r²SCAN + one-dimensional multiphonon theory with HSE06 coupling gives In at the Hf position complexed with a H interstitial in monoclinic HfO2 (P2_1/c, monoclinic) (spin state with total moment 1 μB for defect charge -1 and 0 μB for defect charge -2, metastable form of the defect at charge -1) (remark: one charge is never the lowest (negative U); the pair isn't bound at some charges; from an extrapolated curve; such values missed their lab check badly, and real capture can be far faster) a direct multiphonon electron capture cross-section at 300 K, charge state -1 of 2.5e-18 cm².
HSE06 predicts that substitutional C on the Si site near the interface of SiO2 on the polar faces of 4H-SiC, model 3 (z = 3.2 Å on the 4H-SiC side of interface 1 (Si-face (0001) 4H-SiC against SiO2), bonded to 4 C atoms) (remark: one site in one model; this method missed its lab check) has a +1/0 CTL referenced to the 4H-SiC VBM of 0.00 eV, an energy of the 4H-SiC CBM above the +1/0 transition level of 3.13 eV, a thermodynamic transition level ε(+1/0) relative to the valence band maximum of amorphous SiO2 of 2.48 eV, a (+1/0) charge transition level below the CBM of amorphous SiO2 of 4.99 eV, a 0/-1 CTL referenced to the 4H-SiC VBM of 2.95 eV and an energy of the 4H-SiC CBM above the 0/-1 transition level of 0.19 eV.
LAK ΔSCF on r²SCAN geometries predicts that a Ga atom (with a share of the trapped electrons; neighbours O at 1.89, 1.97 and 2.02 Å; H at 2.05 Å; nearest metal Ga at 2.40 Å; 1.69 Å from the defect) at an O vacancy holding one H (charge -1; as H on metal; the missing O was bonded to 1 In and 2 Ga; nearest metals Ga at 1.7 Å, Ga at 2.1 Å, Ga at 2.5 Å, In at 3.2 Å and In at 3.4 Å) in amorphous In-Ga-Zn oxide (In:Ga:Zn = 1:2:1) (remark: not checked against measurements; a learned potential made the glass; metals trap two of the electrons, and in HSE06 such forms are almost never as stable as charge +1; includes a lasting rearrangement of the glass; without the cell's charged background, about 0.2 eV higher per unit of positive charge) has a XPS chemical shift ΔE_b of the Ga 2p level relative to its mean in the defect-free film of -0.53 eV.
ωB97M-V//r²SCAN+rVV10 predicts that the reaction GaCl3* + PEt3(g) → GaCl3(PEt3)* at a top Ga atom (originally bonded to 3 O) on adsorbate-free β-Ga2O3(010) (periodic surface cell, 1.37 nm² in area) (remark: not checked against measurements; a state may be metastable; the surface is metastable, as it has a lower form) has a ΔE_uptake of the ligand of -1.24 eV.
LAK on r²SCAN geometries predicts that a Ga atom (with a share of the trapped electrons; neighbours O at 1.90, 1.90 and 2.00 Å; nearest metal Ga at 2.55 Å; 1.46 Å from the defect) at an O vacancy (charge 0; the missing O was bonded to 1 In and 2 Ga; nearest metals Ga at 1.5 Å, Ga at 1.7 Å, In at 2.3 Å, In at 3.5 Å and In at 3.6 Å) in amorphous oxide of In and Ga in the atomic ratio 1:1 (remark: such values missed their lab check; a learned potential made the glass; the sign means little, as η is near 1) has a gallium-71 quadrupolar coupling C_Q of 26.1 MHz and a quadrupole asymmetry parameter η of 0.98.
RPBE//r²SCAN+rVV10 gives the reaction Bi(CH3)3(g) → Bi(CH3)2* + CH3* (dissociative adsorption; Bi(CH3)2 goes to the Sb atom and CH3 to the Ga atom) at two bonded surface atoms (bare Ga and bare Sb) on clean GaSb(110) surface (slab model with a 1.58 nm² lateral cell) (remark: not checked against measurements) an adsorption energy before reaction (negative if bound) of 0.07 eV and an energy change on going from the separated reactants to the product of -0.41 eV.
r²SCAN+rVV10 gives a surface Ti atom (bonded to 8 Si, and to S of the adsorbate; 0.1 Å below the adsorbate-free surface's top heavy atom) beside adsorbed atomic S on bare TiSi2 (001) substrate (C54 phase) (0.64 nm⁻² coverage) (remark: the thin slab distorts; the surface is metastable, as it has a lower form) a minimum bond distance r_min(Ti–Si) of 2.51 Å, a distance from Ti to its farthest bonded Si neighbor of 3.05 Å and a titanium–sulfur bond distance to the adsorbate of 2.73 Å.
r²SCAN gives Mg at the Sc position complexed with a vacant Sc site in C-type Sc2O3 (lowest formation energy configuration for each q) (remark: the spin is unsure; not checked against measurements) a V_rel (q = 0) of 1.4 Å^3, a lowest (most negative or least positive) strain derivative of the formation energy among defect orientations, (001) biaxial tension, q = 0 of -49 meV/%, a largest (most positive or least negative) strain derivative of the formation energy among defect orientations, (001) biaxial tension, q = 0 of 26 meV/%, a rate of change of the formation energy with uniaxial-stress tensile strain along [110], q = 0, lowest value over orientations of -68 meV/% and a strain derivative of the defect formation energy for uniaxial stress along [110] (tensile strain positive), charge state 0, maximum over defect orientations of 88 meV/%.
transition-state theory with Eckart tunneling on ωB97M-V//ωB97X-D3(BJ) gives the O-atom transfer IrCl(CO)3(g) + N2O(g) → IrOCl(CO)3(g) + N2(g) (remark: this method missed its lab check on rates; part of the path wasn't followed, so the barrier may be higher; a far lower saddle may exist) a log10(k_∞/k_coll) at 100 °C of -30.4, a log10(k_∞/k_coll) at 200 °C of -24.7, a log10(k_∞/k_coll) at 300 °C of -21.0 and a log10(k_∞/k_coll) at 400 °C of -18.4.
rev-vdW-DF2//r²SCAN+rVV10 predicts that the ligand transfer O* + NbF5 → O-NbF4* + F*, which hands F to a top Sn atom (originally bonded to 5 O) on clean rutile SnO2(110) surface (periodic surface cell, 1.29 nm² in area) (remark: not checked against measurements; sensitive to the slab's thickness; the ligand ends on another atom; the saddle may be that of another motion) has an activation barrier relative to the adsorbed state of 0.18 eV, a relative energy of the transition state, with the separated reactants as zero of -1.69 eV, an E_a,rev of 0.56 eV and an E_a,overall (largest rise from any state to a later one) of 0.18 eV.
LAK on r²SCAN geometries predicts that an O atom (bonded to 2 In and 2 Ga; to 2 In and 1 Ga without the defect; 3.62 Å from the defect) at interstitial H (charge +1; as a hydroxyl; nearest metals Ga at 2.4 Å, In at 2.6 Å, Ga at 2.9 Å, In at 2.9 Å and In at 3.1 Å) in amorphous In-Ga oxide (In:Ga = 2:1) (remark: such values missed their lab check; a learned potential made the glass) has a ¹⁷O C_Q of -3.47 MHz.
r²SCAN+rVV10 predicts that the reaction Si-O + CH3OH → Si-OCH3 + H-O of one molecule with one Si-O bond in H-free a-SiO_xC_y with 9 at.% C (cell composition Si42C10O64) (local geometry of one site selected for a low transition state: Si–O 1.67 Å, Si–O–Si 133°, 4 O nearest neighbours at the attacked Si, 2 Si at the leaving O) (remark: barely checked against measurements; the glass is a bond-switching model; probably about 0.2 eV too low, to judge by coupled cluster on molecules) has a saddle-point energy (isolated molecule + pristine glass taken as zero) of -0.43 eV.
DD-PBE0 on HSE06 geometries predicts that Tc on Zr's site in monoclinic ZrO2 (P21/c) (charge 0, spin 3/2, about C1 symmetry, nucleus: Zr with 7 O at 2.06 to 2.29 Å, 3.36 Å from the atom with the most spin) (remark: not checked against measurements) has a ⁹¹Zr nuclear quadrupole coupling constant (NQCC) of -27.3 MHz.
a mean-field microkinetic model on optB88-vdW//rev-vdW-DF2 (worse than guessing on published processes) predicts that thermal ALD of Mo5Si3 on Si-terminated Mo5Si3(110) using MoCl4 and then SiH3N(CH3)2 (doses: 10 Pa for 2 s then 100 Pa for 10 s, with 5 s purges) (remark: this model missed its lab check; some by-products' volatility is assumed; saturation is unsure, as dense layers rebuild the surface; self-limited growth, off the film's composition, with solid C favoured) has a net growth per cycle of molybdenum at a deposition temperature of 300 °C of 0.58 atoms/nm² and a net growth per cycle of silicon at a deposition temperature of 300 °C of 1.1 atoms/nm².
HISS gives an O vacancy in the interfacial region between Al2O3 and the As-terminated In0.5Ga0.5As(001) substrate (5.2 Å into the amorphous Al2O3 from interface 1, the upper As-terminated (001) face of In0.5Ga0.5As against Al2O3, at a site bonded to 3 Al, Fermi level at the VBM of In0.5Ga0.5As, against O2 molecules) (remark: one site in one model; not converged with the cell's size; a lower structure may be missing; not checked against measurements) an E_form(q = +2) of 4.72 eV.
a collision-limit estimate on ωB97M(2)//PBE0-D3(BJ) predicts that the gas-phase reaction LaCp2(OEt) → LaCp2 + OEt (remark: not checked against measurements) has a log10(k∞,max/s⁻¹) at 200 °C of -32.5, a log10(k∞,max/s⁻¹) at 300 °C of -23.4 and a log10(k∞,max/s⁻¹) at 400 °C of -17.0.
HSE06 gives Fe at the Ga position in GaAs (lowest formation energy configuration for each q) (remark: a doubtful electronic state) a thermodynamic transition level ε(0/-1) relative to the valence band maximum at a hydrostatic volumetric strain of -1.5% of 0.349 eV, a thermodynamic transition level ε(0/-1) relative to the valence band maximum at a hydrostatic volumetric strain of +1.5% of 0.333 eV, a defect level E(0/-1) − E_v, (001) biaxial strain of -2% of 0.254 eV, a defect level E(0/-1) − E_v, (001) biaxial strain of +2% of 0.179 eV, a (0/-1) charge transition level above the VBM at -1% strain under uniaxial stress along [110] of 0.281 eV and a (0/-1) charge transition level above the VBM at +1% strain under uniaxial stress along [110] of 0.309 eV.
rev-vdW-DF2//r²SCAN+rVV10 predicts that the etch step (*AsH)(*Cl)InCl2 → the surface without it + InCl3(g) (InCl3 leaving; once the site has reacted with 3 HCl) on clean (110) surface of InAs (periodic surface cell, 1.57 nm² in area) (remark: not checked against measurements; it's only for a move to another site) has a reaction energy excluding product desorption of 0.00 eV.
HISS predicts that a Si vacancy near the interface of pseudomorphic Ge on Si(001) (3.4 Å into the Si from interface 1, at a site bonded to 4 Si, Fermi level at the VBM of Ge, against Si) (remark: one site in one model; a nearby site is lower; a lower state of another sort isn't counted; the defect moves or rebonds away from this site; not checked against measurements) has an E_form(q = -1) of 4.66 eV.
HSE06 on r²SCAN geometries predicts that an O atom (bonded to 1 Ga and 2 Zn; 2.87 Å from the defect) at an O vacancy holding one H (charge +1; as H on metal; the missing O was bonded to 1 Ga and 2 Zn; nearest metals Ga at 1.8 Å, Zn at 1.9 Å, Zn at 2.1 Å, Zn at 2.9 Å and Ga at 3.3 Å) in amorphous phase of In-Ga-Zn-O with 2:1:3 cation stoichiometry (remark: such values missed their lab check; a learned potential made the glass) has a ¹⁷O C_Q of 3.95 MHz.
r²SCAN gives interstitial B (B_i) diffusion in orthorhombic ZrSi2 (Cmcm, orthorhombic) (stable configuration: substitutional B on the Si sublattice plus the ejected Si atom) (remark: not checked against measurements; an unconverged hop may be higher) a migration barrier for 3D diffusion without ZPE correction of 1.24 eV and a migration energy for three-dimensional diffusion including zero-point energy of 1.25 eV.
DD-PBE0 on HSE06 geometries predicts that Co at the Al position in α-Al2O3 (charge +1, spin 1/2, about C3 symmetry, nucleus: O with 3 Al at 1.88 to 2.01 Å and 1 Co at 1.90 Å, 1.9 Å from the atom with the most spin, mean of 3 alike) has a ¹⁷O A_iso of 0.94 MHz, a ¹⁷O anisotropic hfi parameter (A∥ − a)/2 of 7.74 MHz, a quadrupolar coupling constant χ of oxygen-17 of -5.11 MHz and a Voronoi atomic spin population ρ of -0.037 electrons.
optB86b-vdW predicts that bilayer WSSe with the S–S interface (Se–W–S/S–W–Se) and AbA BcB stacking (at 8 GPa vertical pressure, sites listed from the bottom up, capitals for anions) (remark: not checked against measurements; sensitive to the choice of valence shells) has a spacing of the atomic planes bounding the van der Waals gap of 2.532 Å.
RPBE ΔSCF on r²SCAN+rVV10 geometries gives a C atom (in C3NiO3; bonded to O and Ni) of the adsorbed product of the step Ni(CO)4 → Ni(CO)3* + CO* on bare Pt(111) (coverage 0.94 per nm²) (remark: its lab check passed, but had no case like this; the program warned about the relaxation's electronic state; the product may have lower forms) a C 1s core-level binding energy (CLBE, Fermi-level reference, aligned to one measured peak) of 285.87 eV.
ωB97X-D3(BJ) predicts that the reactant complex of the gas-phase protolysis Ru(acac)2(CO)2 + N2H4 → Ru(NH2NH)(acac)(CO)2 + Hacac (singlet; Hacac: acetylacetone (enol), acac: acetylacetonate) has a H–O distance (bond formed in the reaction) of 1.71 Å and a Mayer bond order of the H–O bond formed in the reaction of 0.09.
r²SCAN+rVV10 predicts that an SnS-type monolayer of Ge2SSe (Ge and S above, Ge and Se below) (relaxed from a polar start) (remark: not checked against measurements; another form is lower than the polar one) has a metal-ion effective charge averaged over its polar off-centering of 4.3 e.
binary-encounter-Bethe (BEB) theory on G0W0 levels//ωB97X-D3(BJ) predicts that gaseous InMe(OMe)2 (name: dimethoxo(methyl)indium) (remark: not checked against measurements) has an electron-impact TICS at 10 eV of 0.0568 Å², an electron-impact TICS at 12 eV of 0.787 Å², an electron-impact TICS at 15 eV of 2.26 Å², an electron-impact TICS at 20 eV of 5.92 Å², an electron-impact TICS at 30 eV of 11.3 Å² and an electron-impact TICS at 50 eV of 16.1 Å².
CCSD(T)//ωB97X-D3(BJ) gives the gas-phase dissociative electron attachment e⁻ + Y(EtCp) → Y + EtCp⁻ (remark: not checked against measurements; a ground state's spin is unsure; an atom's spin-orbit lowering may be too small) an E_th (thermochemical, 0 K) of 2.51 eV.
transition-state theory on r²SCAN+rVV10 predicts that one CO2 molecule in glassy TiSi2O6 (at one cell's bottleneck, in a ring of 7 Si and 7 O atoms, centred 1.74 Å from the nearest atom of the undisturbed glass, closest contact C to O 2.56 Å) (remark: not checked against measurements; a learned potential made the glass; may hold only below about 10^3 Pa; for the intact gas, which may also react with the glass; uncertain by an order of magnitude or more; a real film may be far more permeable) has a log10 permeability coefficient (mol m⁻¹ s⁻¹ Pa⁻¹) for that cell at 25 °C, dilute gas of -30.7.
one-shot HSE06 on r²SCAN+rVV10 orbitals and geometries gives an unsupported 6-cation-layer ZrO2 (101) slab cleaved from the tetragonal P42/nmc phase (indexed on a 3.6 × 3.6 × 5.2 Å cell, with 2 H2O taken up on each face, doped with 1 Si for Zr per 45 Å² cell, dopants in the outermost cation layer) (remark: the same calculation in r2SCAN+rVV10 missed its lab check) a silicon segregation energy ΔE_seg (zero at the film center, negative = more stable) of -0.744 eV per Si.
r²SCAN+rVV10 gives the etch step (*Si)GeBr3 + HBr(g) → *SiH + GeBr4(g) (HBr breaking the last Ge-Si back bond) on Si(111) with a single hydrogen atom chemisorbed on each first-layer silicon atom (simulation box with 1.15 nm² in-plane area) a ΔE_ZPE, adsorbed reactant to TS of -0.07 eV, a ZPE(TS) − ZPE(separated reactants) of -0.04 eV, a zero-point energy term in the adsorption energy of the pre-reaction complex of 0.03 eV and a zero-point correction ΔE_ZPE to the energy of reaction from isolated reactants to isolated products of 0.06 eV.
r²SCAN gives Mn substituting for Si at the (111) twin boundary in MnP-type NiSi (2.63 solute atoms per nm²) (remark: the solute's site lies off the boundary plane; the solute changed the boundary's structure) a d_min(Mn-Ni) of 2.40 Å, a d_min(Mn-Si) of 2.64 Å, a net Bader charge of the Mn solute atom of 0.79 e, a segregation-induced normal expansion of the grain boundary, relative to the undecorated boundary of -0.02 Å and a μ(Mn solute) of 3.79 μB.